* reaction Rh(acac)(cod)* → Rh(CH3C(O)CHC(CH2)O)(cod)* + H* on Rh(211) precovered with 7.3 CO per nm², 1.78 nm² cell, acac: acetylacetonate, cod: 1,5-cyclooctadiene: harmonic transition-state theory on r2SCAN+rVV10//rev-vdW-DF2 (remark: the same calculation in rev-vdW-DF2 missed its lab check on clean surfaces' barriers; the barrier may be too high, as the path starts above the reactants' lowest state; the slab's lower magnetic state isn't used; may be too fast, as any rise to the separated fragments isn't counted) lg(k_fwd/s⁻¹) at 200 °C 7.1, lg(k_fwd/s⁻¹) at 300 °C 8.0, lg(k_fwd/s⁻¹) at 400 °C 8.6, log10(reaction probability per collision from the gas) at 300 °C, site blocking by the layer ignored 0.0
* RuCl2(CO)3* → RuCl(CO)3* + Cl* on Ru(0001) already carrying 7.9 × 10¹⁴ NH/cm², in-plane cell area 1.02 nm²: harmonic transition-state theory on rev-vdW-DF2 (remark: this method missed its lab check on clean surfaces' barriers; the layer rearranges into a higher form than its reference, and a lower one may exist; the barrier may be too high, as the path starts above the reactants' lowest state; may be too fast, as any rise to the separated fragments isn't counted) lg(k_fwd/s⁻¹) at 200 °C 5.5, lg(k_fwd/s⁻¹) at 300 °C 6.8, lg(k_fwd/s⁻¹) at 400 °C 7.8
* CH3CCH* → CH2CCH* + H* on Ir(100): harmonic transition-state theory on RPBE//rev-vdW-DF2 lg(k_fwd/s⁻¹) at 200 °C 5.5, lg(k_fwd/s⁻¹) at 300 °C 6.8, lg(k_fwd/s⁻¹) at 400 °C 7.7, log10 of the backward rate constant in site⁻¹ s⁻¹ at 300 °C and unit coverages 6.5, reactive sticking coefficient at 300 °C (log10) 0.0
* loss of one H atom from adsorbed (CH3)3CNH2 to the Mo(110) surface, leaving CH3C(CH2)(CH3)NH2* and H*, at an oxygen precoverage of 10.7 atoms per nm², in-plane cell area 1.12 nm²: harmonic transition-state theory on rev-vdW-DF2 (remark: this method missed its lab check on clean surfaces' barriers; the layer has a lower arrangement that the search missed; the layer rearranges into a higher form than its reference, and a lower one may exist; may be too fast, as any rise to the separated fragments isn't counted) lg(k_fwd/s⁻¹) at 200 °C 3.0, lg(k_fwd/s⁻¹) at 300 °C 4.6, lg(k_fwd/s⁻¹) at 400 °C 5.8